First-principles data

Within transition-state theory on r²SCAN+rVV10, the reaction O-H* + Ru(EtCp)2 → O-Ru(EtCp)* + EtCpH (Ru(EtCp)2 = bis(ethylcyclopentadienyl)ruthenium) at a full inhibitor layer of tris(dimethylamino)(methyl)silane (bound by SiMe(NMe2)3 + H* → SiC5H15N2* + C2H7N; 1.4 per nm²) on amorphous SiO₂ with 4.1 OH/nm² (1.45 nm² periodic slab, gas held at 10 Pa) (remark: not checked against measurements; one patch of a glass that a learned potential made; the slab has a lower form; with estimated vibrations) is found to have a lg(A/s⁻¹), desorption of the gaseous product, T = 250 °C of 20.5.
Within transition-state theory on r²SCAN+rVV10, the reaction HfCpCl3 → Hf(C5H5)Cl2* + Cl* (HfCpCl3 = trichloro(cyclopentadienyl)hafnium) at a full inhibitor layer of acetic acid (bound by AcOH → C2H3O2* + ½ H2; 6.7 per nm²) on bare Cu(111) (1.48 nm² cell, gas at 10 Pa) (remark: not checked against measurements; an unconfirmed saddle; the inhibitors move aside, over an unknown barrier; the product can fall back, so it assumes a further step that takes 1 s; with estimated vibrations) is found to have a base-10 logarithm of the per-site net rate in s⁻¹ at 150 °C, assuming no competing reactions of -7.8, a base-10 logarithm of the per-site net rate in s⁻¹ at 250 °C, assuming no competing reactions of -6.6 and a base-10 logarithm of the per-site net rate in s⁻¹ at 350 °C, assuming no competing reactions of -6.8.
Within r²SCAN+rVV10, (cyclopentadienyl)tris(dimethylamido)hafnium adsorbed on a full inhibitor layer of hexanethiol (bound by HexSH → C6H13S* + ½ H2; 6.1 per nm²) on bare W(110) (1.48 nm² cell) is found to have a d(Hf_mol···H_inh), shortest of 3.31 angstrom.
Within optB88-vdW//r²SCAN+rVV10, tricarbonyl(2,3-dimethylbutadiene)ruthenium adsorbed on hydroxylated hexagonal La₂O₃(0001) (10.0 OH/nm²) (surface cell area 1.20 nm²) (remark: not checked against measurements; the slab has a lower form; the surface has many forms, and lower ones may exist) is found to have an E_ads of the molecule (negative = bound) of -0.90 eV.
The reaction Ru(dmbd)(CO)2* + H2 → RuH(CO)2(dmbd·H)* on hydroxylated monoclinic ZrO2(-111), with 4.5 bridging OH per nm², carrying the product of Ru(dmbd)(CO)3 → Ru(dmbd)(CO)2* + CO (1.33 nm² periodic slab, gas held at 10 Pa) was studied in transition-state theory on rev-vdW-DF2//r²SCAN+rVV10 (remark: not checked against measurements; an unconfirmed saddle; with estimated vibrations), where its log10 of the rate constant from the adsorbed state in s⁻¹ at 250 °C equals 0.5.
The reaction O-H* + Ge2H6 → O-GeH3* + GeH4 on amorphous HfO₂ with 6.7 OH/nm² (1.19 nm² periodic slab, gas held at 10 Pa) was studied in transition-state theory on optB88-vdW//r²SCAN+rVV10 (remark: not checked against measurements; one patch of a glass that a learned potential made), where its EA (Arrhenius) for volatile product desorption at 250 °C equals 0.37 eV and its log10 k_des (k_des in s⁻¹) for the gaseous product at 250 °C equals 10.5.
The reaction C4H10N* → C4H9N + H* at a full inhibitor layer of butylamine (bound by BuNH2 → C4H10N* + ½ H2; 2.5 per nm²) on clean (0001) surface of ruthenium (surface cell area 1.57 nm²) was studied in transition-state theory on r²SCAN+rVV10 (remark: this method missed its lab check on layers' densities and losses), where its Arrhenius Ea of the forward reaction at 250 °C equals 0.56 eV, its log10 of the forward-reaction A-factor (in 1/s) at 250 °C equals 13.6, its common logarithm of the forward-reaction rate coefficient in s⁻¹ at 250 °C equals 8.3, its log10 kr (reverse reaction, kr in s⁻¹) at 250 °C equals 6.3, its EA (Arrhenius) for volatile product desorption at 250 °C equals 1.70 eV and its lg(A/s⁻¹), desorption of the gaseous product, T = 250 °C equals 19.2.
Within transition-state theory on rev-vdW-DF2//r²SCAN+rVV10, the reaction Ru(EtCp)2 → C14H17Ru* + H* (by C-H scission, with the H going to the surface's O; Ru(EtCp)2 = bis(ethylcyclopentadienyl)ruthenium) on Mo(110) + (2×1)-O(3-fold hollow) at θ = 1/2 (1.12 nm² periodic slab, gas held at 10 Pa) (remark: this method missed its lab check on sticking probabilities; crowded by its periodic images; with estimated vibrations) is found to have a log10 of the rate constant from the adsorbed state in s⁻¹ at 250 °C of 8.7.
Within transition-state theory on HSE06-D3(BJ)//r²SCAN+rVV10, the reaction Ru(EtCp)2 → C14H17Ru* + H* (by C-H scission, and then H2O leaves to the gas; Ru(EtCp)2 = bis(ethylcyclopentadienyl)ruthenium) at a full inhibitor layer of (dimethylamino)trimethylsilane (bound by SiMe3(NMe2) + H* → SiC3H9* + C2H7N; 2.8 per nm²) on wurtzite CoO(0001) with 5.7 bridging OH per nm² (a model of cobalt's native oxide) (1.40 nm² cell, gas at 10 Pa) (remark: not checked against measurements; from a constrained structure, not a true saddle; the highest top is that of the by-product's leaving; the true top may be higher; with estimated vibrations) is found to have a base-10 logarithm of the per-site net rate in s⁻¹ at 150 °C, assuming no competing reactions of -29.7, a base-10 logarithm of the per-site net rate in s⁻¹ at 250 °C, assuming no competing reactions of -24.3 and a base-10 logarithm of the per-site net rate in s⁻¹ at 350 °C, assuming no competing reactions of -20.6.
Within transition-state theory on rev-vdW-DF2//r²SCAN+rVV10, the reaction Ru(tmm)(CO)3 → Ru(tmm)(CO)2* + CO* (Ru(tmm)(CO)3 = tricarbonyl(trimethylenemethane)ruthenium) at a full inhibitor layer of benzaldehyde (bound by benzaldehyde → benzaldehyde*; 2.2 per nm²), less one molecule per cell, on clean (100) surface of TiN (1.78 nm² periodic slab, gas held at 10 Pa) (remark: not checked against measurements; a higher saddle may lie on the way; from a constrained structure, not a true saddle; the product can fall back, so it assumes a further step that takes 1 s; with estimated vibrations) is found to have a base-10 logarithm of the per-site net rate in s⁻¹ at 150 °C, assuming no competing reactions of -8.9, a base-10 logarithm of the per-site net rate in s⁻¹ at 250 °C, assuming no competing reactions of -9.8 and a base-10 logarithm of the per-site net rate in s⁻¹ at 350 °C, assuming no competing reactions of -10.4.
The reaction MoCl5 → MoCl5* (in which the surface's O-H bond parts) on OH/H₂O-terminated GaN(0001), with OH on 3/4 and H₂O on 1/4 of the topmost Ga atoms (1.05 nm² periodic slab, gas held at 10 Pa) was studied in transition-state theory on rev-vdW-DF2//r²SCAN+rVV10 (remark: this method missed its lab check on sticking probabilities; a lower, reacted state exists; from a constrained structure, not a true saddle; includes a surface proton's move; the polar slab has an unscreened field; the slab has a lower form; with estimated vibrations), where its log10 of the rate constant from the adsorbed state in s⁻¹ at 250 °C equals 0.4.
The reaction O-[C5H13O2Si]* + MoCl5 → O-MoCl4* + [C5H13O2Si]Cl at a full inhibitor layer of trimethoxy(propyl)silane (bound by Si(nPr)(OMe)3 + H* → SiC5H13O2* + CH4O; 1.6 per nm²), less one molecule per cell, on amorphous Ta₂O₅ with 4.7 OH/nm² (surface cell area 1.27 nm²) was studied in rev-vdW-DF2//r²SCAN+rVV10 (remark: not checked against measurements; a higher saddle may lie on the way; from a constrained structure, not a true saddle; one patch of a glass that a learned potential made; the slab has a lower form), where its saddle-point energy relative to the isolated reactants equals 1.76 eV and its transition-state energy relative to the adsorbed state equals 2.98 eV.
The reaction O-H* + Mo(NtBu)2(NMe2)2 → O-Mo(NtBu)2(NMe2)* + HNMe2 (Mo(NtBu)2(NMe2)2 = bis(tert-butylimido)bis(dimethylamido)molybdenum) on disordered RuO₂ adlayer on Ru(0001) with surface OH coverage of 3.8 per nm² (model of native RuOx on Ru) (1.57 nm² periodic slab, gas held at 10 Pa) was studied in transition-state theory on r²SCAN+rVV10 (remark: this method missed its lab check on sticking probabilities; a lower path may exist; includes a change of the surface's moments; one patch of a glass that a learned potential made), where its base-10 logarithm of the per-site net rate in s⁻¹ at 150 °C, assuming no competing reactions equals 4.0, its base-10 logarithm of the per-site net rate in s⁻¹ at 250 °C, assuming no competing reactions equals 4.1, its base-10 logarithm of the per-site net rate in s⁻¹ at 350 °C, assuming no competing reactions equals 4.1 and its base-10 logarithm of the per-site net rate in s⁻¹ at 450 °C, assuming no competing reactions equals 4.0.
Within ωB97M-V//r²SCAN+rVV10, the reaction O-H* + MoO2Cl2 → O-MoO2Cl* + HCl at a full inhibitor layer of butylsilane (bound by SiH3(nBu) + H* → SiC4H11* + H2; 2.7 per nm²), less one molecule per cell, on amorphous Al₂O₃ with 7.2 OH/nm² (surface cell area 1.11 nm²) (remark: not checked against measurements; one patch of a glass that a learned potential made; the slab has a lower form) is found to have a ΔE_rxn (separated reactants → adsorbed products) of -0.57 eV.
HfCl4 adsorbed on a full inhibitor layer of butanethiol (bound by BuSH → C4H9S* + ½ H2; 6.5 per nm²), less one molecule per cell, on bare NiAl(110) (0.92 nm² cell, gas at 10 Pa) was studied in transition-state theory on optB88-vdW//r²SCAN+rVV10 (remark: not checked against measurements; the reference layer relaxed to a lower form; with estimated vibrations), where its log10 θeq of the intact molecule at 250 °C, neglecting reactions equals -8.2.
The reaction N-H* + Ru(EtCp)2 → N-Ru(EtCp)* + EtCpH (Ru(EtCp)2 = bis(ethylcyclopentadienyl)ruthenium) on non-crystalline Si₃N₄ with areal densities of 4.3 F and 4.3 NH per square nanometre (surface cell area 1.16 nm²) was studied in rev-vdW-DF2//r²SCAN+rVV10 (remark: not checked against measurements; its edge-sharing tetrahedra may be unusually reactive; one patch of a glass that a learned potential made; the slab has a lower form), where its ΔE_rxn (separated reactants → adsorbed products) equals 0.62 eV, its energy of the separated products relative to the separated reactants equals 2.34 eV and its reaction energy for desorption of the gaseous product equals 1.72 eV.
Within HSE06-D3(BJ)//r²SCAN+rVV10, MoO2Cl2 adsorbed on a full inhibitor layer of butanethiol (bound by BuSH + NH2* → C4H9S* + NH3; 3.4 per nm²) on Si(100)(2×1) saturated with one NH₂/H pair per dimer (all NH₂ on one side of the row) (surface cell area 1.18 nm²) (remark: not checked against measurements) is found to have an E_ads of the molecule (negative = bound) of -0.51 eV.